Simulation summary

ZnLiNaO$_{2}$ (100) (space group C2/m), 10.5 Å film
functional: PBEsol
IP: 4.08 eV

ScGeSe (space group P4/nmm), (100) surface, 7.3 Å film
functional: N12
IP: 4.75 eV

Rh2O3 (space group Pbcn), (010) surface, 10.3 Å film
functional: HSE12
IP: 6.27 eV

Pb$_{4}$SSe$_{2}$Te (11$\bar{2}$0) (space group R3m), 4.3 Å film
functional: r2SCAN
IP: 4.97 eV

CsH$_{2}$N (110) (space group P2$_{1}$/m), 9.6 Å film
functional: TASK
IP: 2.71 eV

Ca$_{5}$SrSe$_{6}$ (010) (space group C2/m), 6.3 Å film
functional: PBEsol
IP: 4.02 eV

ZrHfSSe$_{3}$ (space group Cm), 2D sheet, 2 layers
functional: HSE06@PBE
IP: 6.14 eV

vacancy-ordered double perovskite PdRb$_{2}$Br$_{6}$ (110), 3.6 Å film
functional: PBEsol
IP: 6.29 eV

GaIn$_{3}$N$_{2}$As$_{2}$ (010) (space group Cm), 3.8 Å film
functional: HISS
IP: 6.12 eV

Al$_{5}$As$_{3}$Sb$_{2}$ (010) (space group Cm), 6.2 Å film
functional: HSE06
IP: 5.58 eV

Mg$_{2}$SeI$_{2}$, 2D sheet
functional: vdW-DF2
IP: 6.44 eV

Cu2HgIn2S5 (space group Cm), (010) surface, 5.9 Å film
functional: r2SCAN+rVV10
IP: 4.90 eV

MgCd5Te6 (space group Cm), (010) surface, 20.6 Å film
functional: r2SCAN+D3(BJ)-ATM
IP: 5.66 eV

In2Se5 (space group I4/m), (100) surface, 7.3 Å film
functional: MS0
IP: 6.19 eV

Li$_{2}$FrAs (010) (space group Pmmn), 17.6 Å film
functional: HSE06
IP: 2.88 eV

PtNa$_{2}$I$_{6}$ (space group R$\bar{3}$), 2D sheet, 2 layers
functional: optB86b-vdW
IP: 6.38 eV

TaRhO$_{4}$ (001) (space group P2/c), 10.2 Å film
functional: HSE12s
IP: 7.30 eV

AlBN2 (space group R3m), (11-20) surface, 4.3 Å film
functional: PBEsol
IP: 4.82 eV

Al$_{5}$P$_{2}$AsSb$_{2}$ (100) (space group Imm2), 6.1 Å film
functional: MS2
IP: 5.36 eV

TeAsCl, neutral $\mathrm{V_{Te}}$ center in a sheet, 36-atom cell
functional: r2SCAN
remark: doubtful
IP: 6.30 eV

SbAsTe$_{3}$ (space group Pnma), 2D sheet, 1 layer
functional: HSE06+D3
IP: 5.03 eV

Pt$_{2}$SSe$_{3}$ (space group Cm), 2D sheet, 2 layers
functional: HSEsol
remark: doubtful: this k-mesh is coarse for a metal
IP: 5.85 eV

GaAlSe3, sheet
functional: PBEsol
IP: 6.16 eV

AuNaO$_{2}$ (100) (space group Cmcm), 7.2 Å film
functional: r2SCAN+D4
IP: 4.80 eV

Cd$_{2}$SeTe (010) (space group Pmn2$_{1}$), 8.9 Å film
functional: PBEsol
IP: 5.45 eV

AlRbSbH (11$\bar{2}$0) (space group R3m), 8.7 Å film
functional: TASK
IP: 3.71 eV

InAl3P2As2 (space group Cm), (010) surface, 6.0 Å film
functional: N12-SX
IP: 5.74 eV

Fe$_{2}$PVO$_{7}$, (010) slab, about 8 Å thick ({11-20} on the underlying hexagonal axes), with S for the outermost O
functional: HSE06
IP: 6.21 eV

SnZrSr$_{2}$O$_{6}$ (010) (space group P2$_{1}$/c), 11.5 Å film
functional: r2SCAN+D3(BJ)-ATM
IP: 6.18 eV

Ag2GeSTe2 (space group Cmc21), (010) surface, 3.6 Å film
functional: HSE06
IP: 5.75 eV

Al$_{4}$GaP$_{2}$Sb$_{3}$ (010) (space group Cm), 6.2 Å film
functional: r2SCAN+rVV10
IP: 5.36 eV

NiSe (0001) (space group P6$_{3}$/m), 3.7 Å film
functional: LDA
IP: 5.17 eV